Calculated properties

Q: What does r2SCAN meta-GGA give for Rh migration by the interstitial mechanism in V2N in P-31m (remark: not checked against measurements)?
A: The E_m in the (001) plane is 2.08 eV, the migration energy for three-dimensional diffusion is 2.90 eV and the formation energy of the highest transition state for Rh migration, referenced to bulk Rh is 6.48 eV.

Task: estimate the HSE06 hybrid DFT result for an O atom (bonded to 4 Al at 1.77 to 2.15 Å; 4.8 Å from the defect's centre; 5.0 Å into the amorphous Al2O3 from the interface) at an O vacancy (charge +2; 0.8 Å into the amorphous Al2O3 from the interface) in a stack of Al2O3 on cation-terminated In0.5Ga0.5As(001) (remark: one small model of the interface; the alloy is an ordered stand-in; atoms move off their sites).
Answer: IAO atomic charge of oxygen in the electronic ground state -0.85 e

Q: What does r2SCAN meta-GGA give for a Zn atom (bonded to 4 O; 3.93 Å from the defect) at two interstitial H from a split H2 (charge 0; as one H on metal and a hydroxyl; the metals nearest to either H are Zn at 1.7 Å, Zn at 1.8 Å, Zn at 2.2 Å, In at 2.6 Å and In at 2.8 Å) in amorphous In-Ga-Zn oxide (In:Ga:Zn = 2:1:3) (remark: such values missed their lab check; a learned potential made the glass)?
A: The C_Q(⁶⁷Zn) is 23.2 MHz and the asymmetry parameter of the nuclear quadrupole interaction is 0.73.

Task: estimate the optB88-vdW on rev-vdW-DF2 geometries result for an ordered monolayer of the carboxylic acid C12H25NO2 (R-COOH → RCOO* + ½ H2, R = 11-aminoundecyl) on bare Cu(100) (5.26 molecules per nm², 2 per cell) (remark: not checked against measurements).
Answer: grafting energy per molecule from the vapour onto the ungrafted surface (favourable when negative) -2.44 eV

Task: estimate the HSE06 (relaxed in HSE06) result for the fluorine-on-oxygen substitutional defect in InGaZnO4 (amorphous, low density, 5.24 g/cm³) (where the host O had one 1.87 Å bond to Ga and two bonds to In of 2.11 and 2.15 Å) (remark: a learned potential made the glass; not checked against measurements; one site in one model; one of its charges may have a lower form; it settled at another place or with other bonds).
Answer: transition level (+1/-1) below E_c -0.65 eV

Q: What does r2SCAN meta-GGA give for cleavage along the (211) plane of cubic CuBe in #221 (cleavage across an interplanar gap of 1.09 Å, exposing Cu and Be atoms on each side)?
A: The decohesion energy without relaxation at a separation of 0.15 Å beyond the equilibrium interplanar spacing is 0.128 J/m², the decohesion energy without relaxation at a separation of 0.3 Å beyond the equilibrium interplanar spacing is 0.428 J/m², the decohesion energy without relaxation at a separation of 0.45 Å beyond the equilibrium interplanar spacing is 0.819 J/m², the decohesion energy without relaxation at a separation of 0.6 Å beyond the equilibrium interplanar spacing is 1.248 J/m², the decohesion energy without relaxation at a separation of 0.8 Å beyond the equilibrium interplanar spacing is 1.822 J/m² and the decohesion energy without relaxation at a separation of 1.05 Å beyond the equilibrium interplanar spacing is 2.463 J/m².

Q: What does RPBE give for Ge diffusion along the Rh(111)/O-terminated α-quartz SiO2(0001) coincidence interface (13:4 heterointerface supercell, azimuthal angle 13.9°, misfit strain of -1.5% and -1.5% accommodated in SiO2) (remark: the same calculation in r2SCAN missed its lab check; an idealized interface; metastable, as the host can rebuild around the defect)?
A: The relative stability of the Ge interstitial/interstitialcy (energy above the lowest-energy Ge state there) is 0.70 eV.

Q: What does r2SCAN ΔSCF on r2SCAN+rVV10 geometries give for a surface C atom (bonded to 3 H, and to Cl of the adsorbate; 0.5 Å above the adsorbate-free surface's top heavy atom) beside reacted AlCl3 (split into AlCl2 (on O) and CH3Cl (with CH3 from the slab, with no bond to the surface)) on (101) facet of SiO2 in the α-cristobalite phase capped with 4.9 OCH3 per nm² (at a coverage of 0.61/nm²) (remark: its lab check passed, but had no case like this; other products may be lower)?
A: The C 1s core-level binding energy (CLBE, from the surface's pre-adsorption vacuum level, aligned to one measured peak) is 290.48 eV.

Q: What does PBEsol on HSE06 geometries give for a defect pair of a fluorine-for-oxygen substitution and an oxygen vacancy defect in A-lanthanum(III) oxide (charge -1, spin 1, on the O site with 6 La at a mean 2.73 Å and the O site with 4 La at a mean 2.39 Å, about Cs symmetry)?
A: The net unpaired spin on all fluorine atoms combined is 0.02 electrons, the net unpaired spin on all lanthanum atoms combined is 1.33 electrons and the net unpaired spin on all oxygen atoms combined is 0.65 electrons.

Task: estimate the r2SCAN on HSE06 geometries result for a defect pair of a magnesium-for-silicon substitution and a silicon antisite on the nitrogen site in β-silicon nitride (charge -2, spin 1/2, on the N site with 3 Si at a mean 1.74 Å, about Cs symmetry, nucleus: Si with 2 Si at 2.21 Å and 1 Mg at 2.46 Å, part of the defect and with the most spin) (remark: the isotropic part lacks core polarization).
Answer: ²⁹Si isotropic hyperfine coupling constant -69.6 MHz and ²⁹Si anisotropic hyperfine parameter b (with A∥ = a + 2b) -71.5 MHz

Task: estimate the r2SCAN+rVV10 on r2SCAN geometries result for amorphous ZrO2 with one added Y atom (charge state q = +3, electron chemical potential at midgap, average over the cells' most stable sites) (remark: not checked against measurements; a learned potential made the glass).
Answer: solution energy relative to bulk Y -6.64 eV and solution energy relative to a free yttrium atom -10.98 eV

Q: What does LAK on r2SCAN geometries give for an O atom (bonded to 1 In and 2 Ga; 2.49 Å from the defect) at an O vacancy (charge +2; the missing O was bonded to 2 In and 2 Ga; nearest metals Ga at 2.3 Å, In at 2.3 Å, Ga at 2.4 Å, In at 2.6 Å and Ga at 3.4 Å) in a-In-Ga-O (cation ratio In:Ga = 3:1) (remark: such values missed their lab check; a learned potential made the glass; includes a lasting rearrangement of the glass; the sign means little, as η is near 1)?
A: The ¹⁷O NMR quadrupolar coupling parameter C_Q is -3.89 MHz.

Q: What does optB88-vdW//rev-vdW-DF2 give for Ti(CH3)Cl3 adsorbed on Al-terminated Al3Ti(110) precovered with 17.1 H per nm² (slab cell with a surface area of 1.4 nm²) (remark: the same calculation in rev-vdW-DF2 missed its lab check on clean surfaces; the search may have missed a lower arrangement of the layer; it binds differently on the clean surface)?
A: The E_ads − E_ads(clean surface), positive if weaker is 1.09 eV.

Task: estimate the DFT-LDA result for tetragonal (P42/nmc) ZrO2 (clamped to the polar phase's (101) plane at -2% biaxial strain, in its own lowest orientation) (remark: the same calculation in r2SCAN+rVV10 missed its lab check).
Answer: energy difference from the polar Pca2_1 film, E − E_film(Pca2_1) 6.0 meV per formula unit

Q: What does PBE0-D3(BJ)//ωB97X-D3(BJ) give for an intermediate of the gas-phase ligand exchange NbH3Cp2 + AlCl3 → NbH3CpCl + AlCpCl2 (total spin 0, having both the existing and the new bonds) (remark: not checked against measurements)?
A: The 298 K enthalpy referenced to the isolated reactants is 23.4 kJ/mol.

Q: What does optB88-vdW on rev-vdW-DF2 geometries give for an ordered monolayer of the silanetriol C6H7F9O3Si (O-H* + R-Si(OH)3 → O-Si(OH)2R* + H2O, R = 1H,1H,2H,2H-perfluorohexyl) on hydroxylated α-Al2O3(0001) (15.3 bridging OH/nm²) (2.56 molecules per square nanometre, with 1 in the computational cell) (remark: this kind of calculation missed its lab check; such changes were mostly too negative; the silanes aren't cross-linked)?
A: The work function shift ΔΦ on coating (vacuum-level step, excluding band bending) is 0.86 eV.